DFT results

nitrogen substituting for oxygen in amorphous gallium zinc oxide with Ga:Zn = 1:2, at an O site originally bonded to Zn at 1.96 Å, Zn at 1.97 Å, Zn at 1.99 Å, Zn at 2.00 Å
functional: DD-PBE0
remark: a learned potential made the glass; not checked against measurements, and a related check on crystals missed; a single hole may be bound too weakly; one site in one model
E$_{c}$ − ε(+1/0): 2.56 eV
E$_{c}$ − ε(0/-1): 1.49 eV
ε(+1/0) − E$_{v}$: 1.58 eV
ε(0/-1) − E$_{v}$: 2.65 eV

freestanding ZrO$_{2}$ membrane with (011) faces and 8 cation layers, derived from the monoclinic P21/c polymorph, with 1 HCl taken up on each face per 38 Å² cell
functional: r2SCAN+rVV10
remark: not checked against measurements; sensitive to the arrangement of H; the k-mesh can miss a band edge
mean IE of the two faces: 8.02 eV
electron affinity averaged over both surfaces: 3.74 eV
calculated band gap (counting any surface states): 4.28 eV

HfSiO4 (I41/amd), Zr on Hf's site
functional: DD-RSH-CAM
remark: less sure for a partly filled d or f shell
ε(0/-1) − E$_{v}$: 7.47 eV
E$_{c}$ − ε(0/-1): 1.39 eV

non-crystalline In–Ga–Zn oxide with [In]:[Ga]:[Zn] = 2:3:1, O atom (neighbours Ga at 1.86 Å (which has 4 O), Ga at 1.91 Å (3 O), In at 2.13 Å (5 O); 2.87 Å from the defect) at an O vacancy (charge +1; the missing O was bonded to 2 Ga and 1 Zn; nearest metals Ga at 1.8 Å, Zn at 2.0 Å, In at 2.5 Å, Ga at 3.0 Å and Zn at 3.2 Å)
functional: r²SCAN
remark: not checked against measurements; a learned potential made the glass; it may ionize in a larger cell; this form is never the stable one in HSE06
¹⁷O Fermi contact term: -100 MHz
smallest-magnitude principal value of the ¹⁷O hyperfine tensor: -91.0 MHz
principal value of A(¹⁷O) with the second-largest magnitude: -91.0 MHz
¹⁷O hyperfine tensor eigenvalue of greatest magnitude: -117 MHz

gaseous GaMe2(SMe)⁻, doublet, anion of: (methanethiolato)dimethylgallium
functional: ωB97X-D3(BJ)
Ga Hirshfeld charge: 0.05 e
q$_{Hirshfeld}$ per Me ligand: -0.32 e
Hirshfeld charge on the methanethiolato ligand: -0.42 e
Hirshfeld N$_{α}$ − N$_{β}$ for the Ga atom: 0.70
Hirshfeld spin population per CH3 ligand: 0.11
Hirshfeld spin population on the methanethiolato ligand: 0.11

the gas-phase oxygen transfer CrO2Cl2 + CO → CrOCl2 + CO2
functional: PW6B95-D3(BJ)//ωB97X-D3(BJ)
remark: the same calculation in ωB97M-V missed its lab check on activation energies; spin-contaminated
ΔH‡(298 K) relative to separated reactants on the singlet surface: 71.3 kJ/mol

a free-standing (101) film of 5 cation layers cut from tetragonal (P42/nmc) HfO2, indexed on a 3.6 × 3.6 × 5.2 Å cell, with 1 × (O replaced by 2 F) on each face per 45 Å² cell
functional: r2SCAN+rVV10
remark: not checked against measurements; it may have no barrier to the lower form; only metastable; the k-mesh can miss a band edge
electron affinity from the bulk CBM, averaged over both surfaces: 3.27 eV

a-InGaZnO$_{4}$ model prepared by cooling at 270 K/ps, O atom (neighbours Zn at 1.90 Å (which has 4 O), Zn at 1.95 Å (4 O), In at 2.09 Å (5 O), Zn at 2.09 Å (5 O); 3.29 Å from the defect) at an O vacancy (charge 0; the missing O was bonded to 1 In, 1 Ga and 1 Zn; nearest metals Ga at 1.6 Å, In at 2.4 Å, Zn at 2.5 Å, Zn at 2.8 Å and In at 3.0 Å)
functional: HSE06 on r2SCAN geometries
remark: such values missed their lab check; a learned potential made the glass; it may ionize in a larger cell
¹⁷O quadrupole coupling C_Q (eQV_zz/h): -2.65 MHz
EFG asymmetry parameter η: 0.48